When β-Fe<sub>2</sub>PO<sub>5</sub> is calculated with DFT-r2SCAN (remark: not the ground state), the magnetic moment is 1.12 μB/atom. When Mo<sub>3</sub>S<sub>2</sub>Te<sub>4</sub> (No. 156) (same cell size and shape as Sn<sub>3</sub>S<sub>2</sub>Te<sub>4</sub>) is calculated with rev-vdW-DF2, the magnetic moment is 0.45 μB/atom. When tantalum chromium carbide (Ta<sub>4</sub>Cr<sub>3</sub>C<sub>7</sub>) (No. 146) (120° spin configuration) is calculated with DFT (LDA), the magnetic moment is 0.00 μB/atom. When intermetallic MoIrCo<sub>6</sub> (No. 123) is calculated with PBEsol+SOC, the magnetic moment is 0.55 μB/atom. We ran DFT-HSE06 on ordered NbReSe<sub>2.5</sub>Te<sub>1.5</sub> (No. 156) (same cell size and shape as Pt<sub>2</sub>Re<sub>2</sub>Se<sub>5</sub>Te<sub>3</sub>) and found that its magnetic moment is 0.13 μB/atom. When intermetallic PuCo<sub>3</sub> (No. 166) (+1.5% equibiaxial strain in (0001)) is calculated with DFT (LDA) (remark: doubtful), the magnetic moment is 0.43 μB/atom. When V<sub>3</sub>TiSSe<sub>7</sub> (No. 6) is calculated with HSE06+D3(BJ), the magnetic moment is 0.25 μB/atom. We ran DFT-r2SCAN on CuAu-I-type MnPt (uniaxial strain ε = +1.5% along [100]) and found that its magnetic moment is 0.00 μB/atom. We ran DFT-r2SCAN on cubic lanthanum orthoferrite (No. 221) and found that its magnetic moment is 0.85 μB/atom. In experiments on LaFeO3 (orthorhombic perovskite, Pnma), the saturation moment per atom is 0.0088 μB (single crystal, in a saturating field, weak ferromagnetic moment of canted antiferromagnet, bulk). We ran TM on FeLuSrBaO<sub>6</sub> (No. 216) and found that its magnetic moment is 0.30 μB/atom. We ran DFT-r2SCAN on barium copper oxide (BaCu<sub>3</sub>O<sub>4</sub>) (No. 65) (uniaxial strain ε = -1.5% along [100]) (remark: doubtful: the run may have ended in a false, metastable or unconverged electronic or spin state) and found that its magnetic moment is 0.00 μB/atom. When barium iron fluoride (Ba<sub>2</sub>FeF<sub>6</sub>) (No. 139) is calculated with DFT (LDA), the magnetic moment is 0.44 μB/atom. When Ni3In (Pm-3m) (+1.5% shear strain between [001] and [110]) is calculated with DFT (LDA), the magnetic moment is 0.00 μB/atom. We ran DFT-PBEsol on scandium rhodium cobalt boride (ScRh<sub>2</sub>CoB) (No. 123) and found that its magnetic moment is 0.19 μB/atom. When intermetallic Mn<sub>2</sub>CoPt<sub>2</sub>Ni<sub>3</sub> (No. 38) is calculated with DFT-r2SCAN, the magnetic moment is 1.54 μB/atom. When Co3GeSi (Cmcm) (-1.6% biaxial strain in the (001) plane) is calculated with WC, the magnetic moment is 0.23 μB/atom.